Within DFT-PBEsol, ordered Ge<sub>0.75</sub>Si<sub>0.25</sub> (space group P6<sub>3</sub>mc) (under biaxial strain of -1.6% in the (0001) plane) is found to have a volume per atom of 22 Å³/atom.

Within DFT-PBEsol, InGaZnO4 (space group R3m) (+2% uniaxial strain along [11-20], other dimensions held) is found to have a mean nearest-neighbour distance of 1.994 Å, a minimum first-shell coordination distance d<sub>min</sub> of Ga of 1.929 Å and a maximum first-shell Ga–neighbour separation r<sub>max</sub> of 1.977 Å.